Calculated properties

PBEsol + Landauer transport gives manganese replacing aluminum at a Σ9 (221)/[1-10] symmetrical tilt grain boundary in NiAl with the CsCl structure (1.35 solute atoms/nm²) (remark: the same calculation in r2SCAN missed its lab check on pure metals' clean boundaries; a lower structure may exist; what a magnetic solute adds depends strongly on the functional; may not be converged) a specific resistance of one spin channel alone (spin up) of 2.16 fΩ m² and a specific resistance of one spin channel alone (spin down) of 2.21 fΩ m².
r2SCAN + Landauer transport predicts that ruthenium incorporated on the aluminum sublattice at the Σ5 (210) symmetric tilt grain boundary about [001] in CsCl-type RuAl (2.51 solute atoms/nm²) (remark: this method missed its lab check on pure metals' clean boundaries; the functionals differ on the solute's moment; may not be converged) has a specific resistance of one spin channel alone (spin up) of 4.27 fΩ m² and a specific resistance of one spin channel alone (spin down) of 4.15 fΩ m².
r2SCAN + Landauer transport predicts that Co at the Σ9 symmetric tilt GB in fcc Ir with boundary plane (221) and tilt axis [1-10] (substitutional (Ir replaced), solute loading 4.51 atoms per nm²) (remark: this method missed its lab check on pure metals' clean boundaries; the functionals differ widely on the added resistance; what a magnetic solute adds depends strongly on the functional; may not be converged) has a specific resistance of one spin channel alone (spin up) of 1.89 fΩ m² and a specific resistance of one spin channel alone (spin down) of 1.58 fΩ m².